rock salt barium monoxide, Si_O, 1 in 27
functional: r2SCAN+D3(BJ)
net spin magnetization integrated over the cell: 2 Bohr magnetons
largest local magnetic moment (spin contribution): 1.069 Bohr magnetons

wolframite-type nickel(II) tungstate, Gd_W, 1 in 4
functional: BLYP+U+SOC
remark: not the ground state; doubtful
net spin magnetization integrated over the cell: 11.94 Bohr magnetons

triclinic AgFNiO4S (No. 2), V_O^× (site 2 of 4), 32-atom cell
functional: AM05
net spin magnetization integrated over the cell: 0.000 Bohr magnetons
largest local magnetic moment (spin contribution): 1.582 Bohr magnetons

trigonal S6Se2Sn3Zr (No. 156), Sb_Se (next to 3 Zr), 1 in 6
functional: DD-RSH-CAM
remark: doubtful: a missing or small moment may come from starting with too little spin, or none
net spin magnetization integrated over the cell: 0.000 Bohr magnetons
largest local magnetic moment (spin contribution): 0.000 Bohr magnetons

CaIn2TiO6 (R3), neutral Ca interstitial, 40-atom cell
functional: WC
remark: doubtful: the moment doesn't fit the electron count, so bands are partly filled on this k-mesh
net spin magnetization integrated over the cell: 1.527 Bohr magnetons
largest local magnetic moment (spin contribution): 0.675 Bohr magnetons

BaLaNiBiO6 (Cm), P substituting for Bi, 1 in 4
functional: r²SCAN
net spin magnetization integrated over the cell: 8 Bohr magnetons
largest local magnetic moment (spin contribution): 1.653 Bohr magnetons

tetragonal AlBCu2Se4 (No. 82), Ni_B, 1 in 4
functional: r2SCAN+rVV10
net spin magnetization integrated over the cell: 3 Bohr magnetons
largest local magnetic moment (spin contribution): 1.306 Bohr magnetons

BaMgBiH (P3m1), neutral H vacancy, 32-atom cell
functional: r²SCAN
net spin magnetization integrated over the cell: 1 Bohr magnetons
largest local magnetic moment (spin contribution): 0.118 Bohr magnetons

orthorhombic CrMg2N4Sr (No. 31), S_N (site 1 of 3), 1 in 16
functional: GGA-PBEsol
net spin magnetization integrated over the cell: 1 Bohr magnetons
largest local magnetic moment (spin contribution): 0.602 Bohr magnetons

tetragonal CaF4V (No. 109), O_F (next to 1 Ca and 2 V), 1 in 16
functional: GGA-PBEsol
net spin magnetization integrated over the cell: 11 Bohr magnetons
largest local magnetic moment (spin contribution): 2.330 Bohr magnetons

monoclinic Cr2GaO8Rb (No. 12), Sr_Rb, 1 in 4
functional: r²SCAN
net spin magnetization integrated over the cell: 1 Bohr magnetons
largest local magnetic moment (spin contribution): 0.332 Bohr magnetons

monoclinic Ba2LaNbO6 (No. 12), Pb_Nb, 1 in 4
functional: vdW-DF
net spin magnetization integrated over the cell: 0.999 Bohr magnetons
largest local magnetic moment (spin contribution): 0.113 Bohr magnetons

rhombohedral ordered Cd0.8Zn0.2S0.8Te0.2 (No. 160), Au_Cd (site 4 of 4), 1 in 16
functional: r2SCAN+D4
remark: doubtful
net spin magnetization integrated over the cell: 0.302 Bohr magnetons
largest local magnetic moment (spin contribution): 0.035 Bohr magnetons

trigonal S8SnTi2Zr (No. 156), Sn_S^× (site 1 of 8), 36-atom cell
functional: r²SCAN
net spin magnetization integrated over the cell: 3.956 Bohr magnetons
largest local magnetic moment (spin contribution): 0.578 Bohr magnetons

gallium(III) nitride, Na_Ga, 1 in 18
functional: r²SCAN
net spin magnetization integrated over the cell: 2 Bohr magnetons
largest local magnetic moment (spin contribution): 0.304 Bohr magnetons

tetragonal Cl2Cu2O5Te2 (No. 81), Br_Cl, 1 in 8
functional: r²SCAN
remark: not the ground state
net spin magnetization integrated over the cell: 8 Bohr magnetons
largest local magnetic moment (spin contribution): 0.659 Bohr magnetons

calcite-type ferric borate (No. 167), Zn_Fe, 1 in 8
functional: r2SCAN+rVV10
net spin magnetization integrated over the cell: 4 Bohr magnetons
largest local magnetic moment (spin contribution): 3.922 Bohr magnetons

tetragonal Cr2NPtW (No. 123), V_Pt^×, 40-atom cell
functional: HSE
net spin magnetization integrated over the cell: 0.010 Bohr magnetons
largest local magnetic moment (spin contribution): 2.685 Bohr magnetons

cubic calcium metasilicate perovskite, Y_Ca, 12.5% Y
functional: HSE
remark: doubtful
net spin magnetization integrated over the cell: 0.250 Bohr magnetons
largest local magnetic moment (spin contribution): 0.025 Bohr magnetons

4H-ZnS (P63mc), C substituting for S (site 1 of 2), 1 in 16
functional: r²SCAN
remark: doubtful: the moment doesn't fit the electron count, so bands are partly filled on this k-mesh
net spin magnetization integrated over the cell: 1.722 Bohr magnetons
largest local magnetic moment (spin contribution): 0.736 Bohr magnetons

rhombohedral Cl6In2NaSc (No. 146), In_i^×, 30-atom cell
functional: AM05
remark: doubtful: the moment doesn't fit the electron count, so bands are partly filled on this k-mesh
net spin magnetization integrated over the cell: 0.701 Bohr magnetons
largest local magnetic moment (spin contribution): 0.083 Bohr magnetons

LiCa2AgCl6 (R3), neutral Ag interstitial, 30-atom cell
functional: r²SCAN
remark: doubtful: the cell isn't fully relaxed
net spin magnetization integrated over the cell: 0.894 Bohr magnetons
largest local magnetic moment (spin contribution): 0.218 Bohr magnetons

tetragonal MgTi (No. 129), Mn_Mg, 1 in 18
functional: GGA-PBEsol
remark: doubtful
net spin magnetization integrated over the cell: 3.351 Bohr magnetons

rhombohedral Al6C3N2 (No. 166), W_Al (next to 1 N), 1 in 24
functional: CAM-B3LYP
remark: doubtful: the k-mesh, or the interpolation on it, may be too coarse
net spin magnetization integrated over the cell: 0.000 Bohr magnetons
largest local magnetic moment (spin contribution): 0.000 Bohr magnetons

BaCo2F6 (P-31m), Mn substituting for Co, 1 in 6
functional: GGA-PBEsol
net spin magnetization integrated over the cell: 20 Bohr magnetons
largest local magnetic moment (spin contribution): 4.347 Bohr magnetons

monoclinic strontium tungstate (No. 15), Fe_W, 1 in 4
functional: r²SCAN
net spin magnetization integrated over the cell: 2 Bohr magnetons
largest local magnetic moment (spin contribution): 1.355 Bohr magnetons

triclinic CdHg2O6Se (No. 2), Cl_O (site 1 of 6), 1 in 24
functional: r2SCAN+D3(BJ)-ATM
net spin magnetization integrated over the cell: 1 Bohr magnetons
largest local magnetic moment (spin contribution): 0.198 Bohr magnetons

tetragonal bismuth oxyselenide (No. 139), Ru_Bi, 3.85% Ru
functional: GAM
net spin magnetization integrated over the cell: 5 Bohr magnetons
largest local magnetic moment (spin contribution): 3.412 Bohr magnetons

monoclinic Al3B5N5P3 (No. 8), V_Al^× (site 3 of 3), 32-atom cell
functional: rVV10
remark: doubtful: the moment doesn't fit the electron count, so bands are partly filled on this k-mesh
net spin magnetization integrated over the cell: 0.846 Bohr magnetons
largest local magnetic moment (spin contribution): 0.111 Bohr magnetons

rhombohedral Br6PbRb4 (No. 167), Se_Br, 8.33% Se
functional: r2SCAN+rVV10
net spin magnetization integrated over the cell: 1 Bohr magnetons
largest local magnetic moment (spin contribution): 0.404 Bohr magnetons

rhombohedral MoSSe9V4 (No. 160), Vac_Se^× (site 3 of 9), 45-atom cell
functional: HSE06+D3(BJ)
net spin magnetization integrated over the cell: 14.01 Bohr magnetons
largest local magnetic moment (spin contribution): 1.887 Bohr magnetons

orthorhombic CrGaMgS4 (No. 74), Sb_S (next to 1 Cr, 2 Ga and 1 Mg), 1 in 16
functional: N12
remark: doubtful: the moment doesn't fit the electron count, so bands are partly filled on this k-mesh
net spin magnetization integrated over the cell: 11.67 Bohr magnetons
largest local magnetic moment (spin contribution): 2.797 Bohr magnetons